According to r2SCAN meta-GGA, Sc5Zr4Ag (P4/mmm) has an imaginary part of the interband dielectric function at 0.5 eV of 90, an imaginary part of the interband dielectric function at 0.75 eV of 60, an imaginary part of the interband dielectric function at 1 eV of 38, an imaginary part of the interband dielectric function at 1.25 eV of 30, an imaginary part of the interband dielectric function at 1.5 eV of 22 and an imaginary part of the interband dielectric function at 2 eV of 17.
According to r2SCAN meta-GGA, hexagonal LiMgN2H18B3 (P63/m) has a highest-frequency N NQR line of 2.41 MHz.
According to r2SCAN meta-GGA, Al7S10 (R32) has an elastic tensor component C11 of 48.9 GPa, an elastic tensor component C12 of 9.7 GPa, an elastic tensor component C13 of 10.7 GPa, an elastic tensor component C33 of 74.8 GPa, an elastic tensor component C44 of 21.1 GPa and an elastic tensor component C14 of -2.1 GPa.
According to r2SCAN meta-GGA, BaSr5Ga4 (C2/m) has a mean Bader charge on barium atoms of 1.00 e, a mean Bader charge on strontium atoms of 1.20 e and a mean Bader charge on gallium atoms of -1.75 e.